{"compound": "Na₃AgF₃Br", "space_group": "Pm3̄m", "method": "LDA", "remark": "doubtful: it includes the strain energy of another functional's geometry", "energy of formation [eV/atom]": -1.91}
{"compound": "HfV2C2", "space_group": "Immm", "method": "r2SCAN", "energy of formation [eV/atom]": -0.79}
{"compound": "Al5N2As3", "space_group": "Imm2", "method": "PET-OMat-S (machine-learned potential)", "energy of formation [eV/atom]": -0.62}
{"compound": "Mg₂InSbO₆", "space_group": "R3", "method": "SCAN", "remark": "doubtful: it includes the strain energy of another functional's geometry", "energy of formation [eV/atom]": -2.31}
{"compound": "SbBPAs", "space_group": "Pmm2", "method": "MS-PBEl", "energy of formation [eV/atom]": 0.10}
{"compound": "ZrPdNiSn", "space_group": "F4̄3m", "method": "SevenNet-0 (machine-learned potential)", "energy of formation [eV/atom]": -0.59}
{"compound": "Ba₆SrCa₂Zn₃", "space_group": "Cmm2", "method": "PET-OMAD-S (machine-learned potential)", "energy of formation [eV/atom]": -0.06}
{"compound": "HfTiN2O", "space_group": "I4mm", "method": "r2SCAN+rVV10", "energy of formation [eV/atom]": -2.36}
{"compound": "Rh₃In", "space_group": "P6₃/mmc", "method": "PET-MAD-S 1.6 (machine-learned potential)", "energy of formation [eV/atom]": -0.16}
{"compound": "2H-AuAlO₂", "method": "PBEsol", "energy of formation [eV/atom]": -1.98}
{"compound": "Ba₂LaTaO₆", "space_group": "R3̄", "method": "MS1", "energy of formation [eV/atom]": -3.23}
{"compound": "YIn₅O₉", "space_group": "Cm", "method": "r2SCAN", "energy of formation [eV/atom]": -2.10}